surface reaction cyclo[CCCCHCHCH](a) → CCHCHCHCC(a) on the Ru(10-15) facet / RPBE//rev-vdW-DF2 (remark: not checked against measurements) / surface reaction energy ΔE, each adsorbate in its own cell: -0.90 eV
surface step CH3C(CH)CH2* + O* → CH3C(CH)CH* + OH* on the (110) face of molybdenum / rev-vdW-DF2 (remark: not checked against measurements) / surface reaction energy ΔE, each adsorbate in its own cell: 0.67 eV